Sr3LuIrO6 (R-3c), 193Ir Mössbauer spectrum by r2SCAN meta-GGA → isomer shift against Ir metal (Ir) -1.69 mm/s
HfTaCo2Ir2Zn2 (P-4m2, #115), 193Ir Mössbauer spectrum by r2SCAN meta-GGA → isomer shift against Ir metal (Ir) 1.08 mm/s
Sr2NiIrZn6 (R-3m, #166), 193Ir Mössbauer spectrum by r2SCAN meta-GGA → isomer shift against Ir metal (Ir) 0.48 mm/s
SrIrSi3 (I4mm), 193Ir Mössbauer spectrum by r2SCAN meta-GGA → isomer shift against Ir metal (Ir) 0.79 mm/s
PrIr2B2 (Fddd, #70), 193Ir Mössbauer spectrum by r2SCAN meta-GGA → isomer shift against Ir metal (Ir) 0.95 mm/s
Y4Mg3Ir2 (P2/m, #10), 193Ir Mössbauer spectrum by r2SCAN meta-GGA → isomer shift against Ir metal (Ir) 2.23 mm/s
La4RuIr (C2/c), 193Ir Mössbauer spectrum by r2SCAN meta-GGA → isomer shift against Ir metal (Ir) 3.42 mm/s
SrIrGe2 (Cmcm, #63), 193Ir Mössbauer spectrum by r2SCAN meta-GGA → isomer shift against Ir metal (Ir) 0.63 mm/s
La2IrPt4Ga3 (P-4m2, #115), 193Ir Mössbauer spectrum by r2SCAN meta-GGA → isomer shift against Ir metal (Ir) -0.05 mm/s
LaIrGe (Pnma, #62), 193Ir Mössbauer spectrum by r2SCAN meta-GGA → isomer shift against Ir metal (Ir) 0.56 mm/s
Fe3IrP2 (Pmc21, #26), 193Ir Mössbauer spectrum by r2SCAN meta-GGA → isomer shift against Ir metal (Ir) -1.08 mm/s
MnCr2IrO8 (Cmmm, #65), 193Ir Mössbauer spectrum by r2SCAN meta-GGA → isomer shift against Ir metal (Ir) -0.29 mm/s
MgHfRuIr (F-43m, #216), 193Ir Mössbauer spectrum by r2SCAN meta-GGA → isomer shift against Ir metal (Ir) 0.76 mm/s, quadrupole splitting (Ir) 0.00 mm/s
Ag3Pd3IrO8 (C2/m, #12), 193Ir Mössbauer spectrum by r2SCAN meta-GGA → isomer shift against Ir metal (Ir) -0.31 mm/s
ScIr2O6 (P-31m, #162), 193Ir Mössbauer spectrum by r2SCAN meta-GGA → isomer shift against Ir metal (Ir) -0.58 mm/s
LaZrIr2Al (I-4m2, #119), 193Ir Mössbauer spectrum by r2SCAN meta-GGA → isomer shift against Ir metal (Ir) 2.05 mm/s